- electron-impact dissociative attachment of GeH2Br2 gas forming GeHBr2 and H⁻: PBE0-D3(BJ)//ωB97X-D3(BJ) (remark: not checked against measurements) thermochemical threshold at 0 K 2.60 eV
- the gas-phase dissociative ionization e⁻ + HfBr(NMe2) → HfBr⁺ + NMe2 + 2 e⁻: CCSD(T)//ωB97X-D3(BJ) (remark: not checked against measurements; the spin-orbit correction may lower a closed shell slightly too much) thermochemical threshold at 0 K 11.22 eV
- dissociative electron ionisation of isolated Rh(OAc)2 (products: Rh(OAc), rearranged OAc⁺, 2 e⁻): B2GP-PLYP-D3(BJ)//ωB97X-D3(BJ) (remark: not checked against measurements) thermochemical threshold at 0 K 11.59 eV
- ionizing electron collision that splits a free AuI molecule to give I + Au⁺ + 2e: CCSD(T)//ωB97X-D3(BJ) (remark: not checked against measurements; includes a large, rough spin-orbit shift) thermochemical threshold at 0 K 11.47 eV
- gas-phase dissociative ionization e⁻ + PCl2(OEt) → PCl(OEt) + Cl⁺ + 2 e⁻: PBE0-D3(BJ)//ωB97X-D3(BJ) (remark: not checked against measurements) thermochemical threshold at 0 K 16.52 eV
- gas-phase dissociative electron attachment e⁻ + BMe2(PH3) → BMe2⁻ + PH3: CCSD(T)//ωB97X-D3(BJ) (remark: not checked against measurements) thermochemical threshold at 0 K 0.72 eV
- H⁻ + MoO2Cl⁺ ion-pair channel of gas-phase MoO2HCl under electron impact: ωB97M-V//ωB97X-D3(BJ) (remark: not checked against measurements) thermochemical threshold at 0 K 11.59 eV
- gas-phase dissociative ionization e⁻ + InMe(tBu) → InMe + tBu⁺ + 2 e⁻: B2GP-PLYP-D3(BJ)//ωB97X-D3(BJ) (remark: not checked against measurements) thermochemical threshold at 0 K 7.36 eV